Computed values

transition-state theory on r2SCAN+rVV10 predicts that H2 adsorbed on methylated amorphous SiO2 (a model of SiOCH), with 2.8 Si-CH3 and 1.4 OH per nm², carrying the product of O-H* + Mo(C6H6)2 → O-Mo(C6H6)(C6H6·H)* (1.45 nm² supercell, gas pressure 10 Pa) (remark: not checked against measurements; one patch of a glass that a learned potential made; the slab may have a lower form) has a log10(θ) at adsorption-desorption equilibrium for the intact molecule, 250 °C, reactions ignored of -7.6. transition-state theory on optB88-vdW//r2SCAN+rVV10 gives tetrakis(ethylmethylamido)hafnium adsorbed on a full inhibitor layer of butanethiol (bound by BuSH → C4H9S* + ½ H2; 6.1 per nm²) on W(110) (clean surface) (1.48 nm² periodic slab model) (remark: not checked against measurements; with estimated vibrations) a decadic logarithm of the molecular desorption rate constant in s⁻¹ at 150 °C of 12.2. HSE06-D3(BJ)//r2SCAN+rVV10 predicts that the reaction O-H* + Ru(tmm)(CO)3 → O-Ru(CO)3(tmm·H)* (Ru(tmm)(CO)3 = tricarbonyl(trimethylenemethane)ruthenium) on Si0.5Ge0.5(100), with OH on each dimer's Si and H on its Ge, on alternate sides of the row (1.22 nm² cell) (remark: r2SCAN+rVV10 missed its lab check on barriers; a lower path may exist; one random arrangement of the alloy; the saddle covers only part of the step; the saddle may be that of another motion) has a reaction barrier from the adsorbed state of 1.10 eV and an energy of the transition state with respect to the separated reactants of 0.43 eV. r2SCAN+rVV10 gives the reaction HfCpCl3 → Hf(C5H5)Cl2* + Cl* (HfCpCl3 = trichloro(cyclopentadienyl)hafnium) on bare c-TaN(100) (distorted) (1.54 nm² periodic slab model) (remark: this method missed its lab check on barriers; a structure isn't fully relaxed; the ideal slab's distortion is peculiar to this cell) an energy of the transition state with respect to the separated reactants of -2.59 eV. transition-state theory on HSE06-D3(BJ)//r2SCAN+rVV10 gives the reaction Ru(cymene)* + H2 → RuH(cymene)* + H* (with that H on an atom that held the fragment) on amorphous MoO3 with 4.1 OH per nm² (a model of molybdenum's native oxide), carrying the product of Ru(cymene)(chd) → Ru(cymene)* + chd (1.46 nm² supercell, gas pressure 10 Pa) (remark: not checked against measurements; a lower path may exist; from a constrained structure, not a true saddle; includes a rearrangement of the surface; one patch of a glass that a learned potential made; the precursor's own reaction is doubtful; the product can fall back, so it assumes a further step that takes 1 s; with estimated vibrations) a log10 of the net rate per site in s⁻¹ at 150 °C, for this reaction in the absence of competing ones of -0.3, a log10 of the net rate per site in s⁻¹ at 250 °C, for this reaction in the absence of competing ones of -2.2, a log10 of the net rate per site in s⁻¹ at 350 °C, for this reaction in the absence of competing ones of -3.5 and a log10 of the net rate per site in s⁻¹ at 450 °C, for this reaction in the absence of competing ones of -4.4. transition-state theory on HSE06-D3(BJ)//r2SCAN+rVV10 predicts that the reaction Ru(dmbd)(CO)2* + H2 → Ru(dmbd)(CO)2(H2) (which leaves the surface) on amorphous HfO2 with 6.7 OH per nm², carrying the product of Ru(dmbd)(CO)3 → Ru(dmbd)(CO)2* + CO (1.19 nm² cell, gas at 10 Pa) (remark: not checked against measurements; one patch of a glass that a learned potential made; the precursor's own reaction is doubtful) has a log10 of the net rate per site in s⁻¹ at 150 °C, for this reaction in the absence of competing ones of -3.1, a log10 of the net rate per site in s⁻¹ at 250 °C, for this reaction in the absence of competing ones of -1.7, a log10 of the net rate per site in s⁻¹ at 350 °C, for this reaction in the absence of competing ones of -0.7 and a log10 of the net rate per site in s⁻¹ at 450 °C, for this reaction in the absence of competing ones of 0.0. HSE06-D3(BJ)//r2SCAN+rVV10 predicts that the reaction Si-H* + Ru(tmm)(CO)3 → Si-Ru(CO)3(tmm·H)* (Ru(tmm)(CO)3 = tricarbonyl(trimethylenemethane)ruthenium) on Si(100)-(2×1), with one NH2 and one H on each dimer, and every NH2 on the same side of the row (1.18 nm² cell) (remark: r2SCAN+rVV10 missed its lab check on barriers; from a constrained structure, not a true saddle) has a reaction barrier from the adsorbed state of 1.77 eV and an energy of the transition state with respect to the separated reactants of 1.18 eV. r2SCAN+rVV10 gives TiI4 adsorbed on a full inhibitor layer of aniline (bound by aniline → C6H6N* + ½ H2; 4.5 per nm²) on bare TiN(100) (1.78 nm² cell) a shortest iodine–hydrogen distance, from the molecule to an inhibitor of 3.11 Å, a precursor Ti height above the top non-hydrogen atom of the undisturbed layer of 4.0 Å and a q_Bader of the adsorbed molecule of -0.23 e. optB88-vdW//r2SCAN+rVV10 predicts that H2O adsorbed on a full inhibitor layer of 1,2,4-triazole (bound by triazole + NH2* → C2H2N3* + NH3; 3.4 per nm²) on amorphous Si3N4 with 4.3 NH2 and 4.3 NH per nm² (1.16 nm² cell) (remark: r2SCAN+rVV10 missed its lab check on layers' densities and losses; one patch of a glass that a learned potential made; the slab has a lower form) has an adsorption energy for molecular (undissociated) adsorption, negative if favourable of -0.75 eV. transition-state theory on optB88-vdW//r2SCAN+rVV10 predicts that the reaction C8H20NSi* → CH2* + C7H18NSi* at a full inhibitor layer of butyl(dimethylamino)dimethylsilane (bound by SiMe2(nBu)(NMe2) → SiC8H20N* + ½ H2; 1.3 per nm²) on bare Cu(111) (1.48 nm² cell) (remark: r2SCAN+rVV10 missed its lab check on layers' densities and losses; an unconfirmed saddle; faster ways of decomposing weren't searched; other bonds change too; the product can fall back, so it assumes a further step that takes 1 s; the products may lie far above their lowest places; the saddle may be that of another motion; with estimated vibrations) has a log10 of the net rate per site in s⁻¹ at 150 °C, for this reaction in the absence of competing ones of -14.4, a log10 of the net rate per site in s⁻¹ at 250 °C, for this reaction in the absence of competing ones of -11.7, a log10 of the net rate per site in s⁻¹ at 350 °C, for this reaction in the absence of competing ones of -9.8 and a log10 of the net rate per site in s⁻¹ at 450 °C, for this reaction in the absence of competing ones of -8.4. rev-vdW-DF2//r2SCAN+rVV10 gives the reaction Mo(PhEt)* + H2 → MoH(PhEt)* + H* (with that H on an atom that held the fragment) on amorphous WO3 with 4.1 OH per nm² (a model of tungsten's native oxide), carrying the product of Mo(PhEt)2 → Mo(PhEt)* + PhEt (1.46 nm² cell) (remark: not checked against measurements; a higher saddle may lie on the way; a lower path may exist; a spin crossing wasn't calculated; one patch of a glass that a learned potential made; the precursor's own reaction is doubtful) a reaction barrier from the adsorbed state of 0.83 eV and an energy of the transition state with respect to the separated reactants of 0.72 eV. transition-state theory on r2SCAN+rVV10 gives the reaction Ru(dmbd)(CO)2* + H2 → RuH(CO)2(dmbd·H)* on wurtzite CoO(0001) with 5.7 bridging OH per nm² (a model of cobalt's native oxide), carrying the product of Ru(dmbd)(CO)3 → Ru(dmbd)(CO)2* + CO (1.40 nm² supercell, gas pressure 10 Pa) (remark: not checked against measurements) a log10 of the forward prefactor in s⁻¹ at 250 °C, with the adsorbed state as the initial state of 10.5 and a decadic logarithm of the rate coefficient in s⁻¹ for reaction out of the adsorbed state at 250 °C of -3.0. r2SCAN+rVV10 gives the reaction Ru(EtCp)(NC4H4) → C11H12NRu* + H* (by C-H scission; Ru(EtCp)(NC4H4) = (ethylcyclopentadienyl)(pyrrolyl)ruthenium) on bare Pt(111) (1.07 nm² cell) (remark: its electronic state is in doubt) a C–H separation at the saddle point for the bond that breaks of 1.56 Å, a TS imaginary frequency (lower bound) of 829 cm-1 and a zero-point energy correction to the transition-state energy relative to the separated reactants of -0.19 eV. r2SCAN+rVV10 predicts that the reaction GaCl3 → GaCl2* + Cl* at a full inhibitor layer of aniline (bound by aniline + OH* → C6H6N* + H2O; 4.5 per nm²) on amorphous Al2O3 film surface with an areal OH density of 7.2/nm² (1.11 nm² periodic slab model) (remark: one patch of a glass that a learned potential made; the slab has a lower form) has a r‡(Ga–O) for the reacting atoms of 2.35 Å, a r‡(Cl–Al) for the reacting atoms of 2.98 Å, a r‡(Ga–Cl) for the reacting atoms of 2.21 Å and a r‡(O–Al) for the reacting atoms of 1.78 Å. optB88-vdW//r2SCAN+rVV10 gives the reaction Ru(EtCp)2 → C14H17Ru* + H* (by C-H scission; Ru(EtCp)2 = bis(ethylcyclopentadienyl)ruthenium) at a full inhibitor layer of butanethiol (bound by BuSH → C4H9S* + ½ H2; 7.0 per nm²), less one molecule per cell, on Rh(111) (clean surface) (0.99 nm² periodic slab model) (remark: not checked against measurements; its electronic state is in doubt; r2SCAN+rVV10's magnetism here may be an artefact; the reference layer relaxed to a lower form) a ΔEr for forming the adsorbed products from the non-interacting reactants of 2.71 eV. transition-state theory on rev-vdW-DF2//r2SCAN+rVV10 predicts that the reaction Hf(NMe2)4 → C8H23HfN4* + H* (by C-H scission; Hf(NMe2)4 = tetrakis(dimethylamido)hafnium) at a full inhibitor layer of butyltrihydroxysilane (bound by Si(nBu)(OH)3 → SiC4H11O3* + ½ H2; 5.1 per nm²), less one molecule per cell, on Ru(0001) (clean surface) (1.57 nm² supercell, gas pressure 10 Pa) (remark: not checked against measurements; from a constrained structure, not a true saddle; the reference layer relaxed to a lower form; with estimated vibrations) has a decadic logarithm of the rate coefficient in s⁻¹ for reaction out of the adsorbed state at 250 °C of -16.9.